formula & space group & method & VRH shear modulus G [GPa] & polycrystalline Young's modulus (Hill) [GPa] & highest Gamma-point phonon wavenumber of the calculated cell [1/cm] & mixing enthalpy with respect to P-43m In3GaP4 and P-43m In3GaSb4 [meV per atom] & Poisson's ratio (Voigt–Reuss–Hill average) & hardness (Vickers, empirical estimate) [GPa] \\
\hline
In3GaSb2P2 & Cmm2 & PET-MAD-S 1.6 (machine-learned potential) & 26.52 & 68.36 & 290.6 & 59.12 & 0.289 & 4.004 \\